Simulation summary

crystalline silicon (Fd-3m) doped to 1.5×10²¹ cm⁻³ with substitutional antimony (3.12 atomic percent), neutral dopants on a regular lattice, r2SCAN cell of the dopant-free crystal, SOC off | TASK on r2SCAN geometries (remark: not checked against measurements) | number of conduction electrons per impurity atom 1